Calculated properties

formula  case  method  remark  Arrhenius activation energy of the surface reaction starting from the adsorbed state at 250 °C [eV]  log10 of the rate constant from the adsorbed state in s⁻¹ at 250 °C  log10 of the forward turnover frequency in s⁻¹ at 250 °C, neglecting the reverse reaction
pristine amorphous Al₂O₃  reaction RuCp2 → Ru(C5H5)* + C5H5* (RuCp2 = bis(cyclopentadienyl)ruthenium), A = 1.11 nm², P = 10 Pa  transition-state theory on rev-vdW-DF2//r²SCAN+rVV10  this method missed its lab check on sticking probabilities; a lower path may exist; includes a rearrangement of the surface; one patch of a glass that a learned potential made  2.59  -11.0  -14.0